{"compound": "a-HfO2 with 6.7 F/nm²", "system": "tricarbonyl(trimethylenemethane)ruthenium adsorbed on a full inhibitor layer of aniline (bound by aniline → aniline*; 3.3 per nm²), simulation cell cross-section 1.19 nm²", "method": "transition-state theory on rev-vdW-DF2//r²SCAN+rVV10", "remark": "not checked against measurements; one patch of a glass that a learned potential made; the slab has a lower form; with estimated vibrations", "log10(k_des/s⁻¹) for molecular desorption at 150 °C": 12.7}
{"compound": "bare TiN(100) slab", "system": "bis(ethylcyclopentadienyl)ruthenium adsorbed on a full inhibitor layer of 1-octanethiol (bound by OctSH → C8H17S* + ½ H2; 5.6 per nm²), less one molecule per cell,, simulation cell cross-section 1.78 nm²", "method": "transition-state theory on r²SCAN+rVV10", "remark": "not checked against measurements; the reference layer relaxed to a lower form; with estimated vibrations", "log10(k_des/s⁻¹) for molecular desorption at 150 °C": 12.8}
{"compound": "bare Ru(0001)", "system": "tris(dimethylamino)silane adsorbed on a full inhibitor layer of butanethiol (bound by BuSH → C4H9S* + ½ H2; 5.7 per nm²), less one molecule per cell,, 1.57 nm² cell", "method": "transition-state theory on r²SCAN+rVV10", "remark": "not checked against measurements; with estimated vibrations", "log10(k_des/s⁻¹) for molecular desorption at 150 °C": 12.5}
{"compound": "clean Cu(111)", "system": "(cyclopentadienyl)tris(dimethylamido)hafnium adsorbed on a full inhibitor layer of butanoic acid (bound by nPrCOOH → C4H7O2* + ½ H2; 6.1 per nm²), simulation cell cross-section 1.48 nm²", "method": "transition-state theory on optB88-vdW//r²SCAN+rVV10", "remark": "not checked against measurements; with estimated vibrations", "log10(k_des/s⁻¹) for molecular desorption at 150 °C": 11.5, "log10(k_des/s⁻¹) for molecular desorption at 250 °C": 13.0}
{"compound": "α-cristobalite SiO2(101) with 4.9 Cl per nm²", "system": "methoxo(methyl)bis(methylcyclopentadienyl)hafnium adsorbed, 1.63 nm² cell", "method": "transition-state theory on ωB97M-V//r²SCAN+rVV10", "remark": "not checked against measurements", "log10(k_des/s⁻¹) for molecular desorption at 150 °C": 10.6, "log10(k_des/s⁻¹) for molecular desorption at 250 °C": 12.1, "log10(k_des/s⁻¹) for molecular desorption at 350 °C": 13.0}
{"compound": "clean W(110)", "system": "tetrakis(dimethylamido)hafnium adsorbed on a full inhibitor layer of 1-octanethiol (bound by OctSH → C8H17S* + ½ H2; 6.1 per nm²), simulation cell cross-section 1.48 nm²", "method": "transition-state theory on optB88-vdW//r²SCAN+rVV10", "remark": "not checked against measurements; with estimated vibrations", "log10(k_des/s⁻¹) for molecular desorption at 150 °C": 12.1}
{"compound": "Si(100)-(2×1), with one H on each dimer atom, carrying the product of Ru(dmbd)(CO)3 → Ru(dmbd)(CO)2* + CO", "system": "H2 adsorbed, 1.18 nm² cell", "method": "transition-state theory on rev-vdW-DF2//r²SCAN+rVV10", "remark": "not checked against measurements", "log10(k_des/s⁻¹) for molecular desorption at 150 °C": 12.8, "log10(k_des/s⁻¹) for molecular desorption at 250 °C": 12.8, "log10(k_des/s⁻¹) for molecular desorption at 350 °C": 12.7, "log10(k_des/s⁻¹) for molecular desorption at 450 °C": 12.7}
{"compound": "hydroxylated monoclinic ZrO2(-111), with 4.5 bridging OH per nm², carrying the product of O-H* + Ru(EtCp)(NC4H4) → O-Ru(EtCp)* + pyrrole", "system": "H2 adsorbed, simulation cell cross-section 1.33 nm²", "method": "transition-state theory on r²SCAN+rVV10", "remark": "not checked against measurements; the precursor's own reaction is doubtful", "log10(k_des/s⁻¹) for molecular desorption at 150 °C": 12.9}